{"formula": "tetragonal ordered MgIn0.75Ga0.25", "sg": "P4/mmm", "case": "(110) surface plane, 9.1 Å thick layer", "xc": "PET-OMAD-S (machine-learned potential)", "surface energy [J/m2]": 0.6}